TiNbCSe [Pnma] by PBE → bulk modulus 171 GPa
BiNiO(BO<sub>3</sub>) [Pnma] by r2SCAN+U → bulk modulus 130 GPa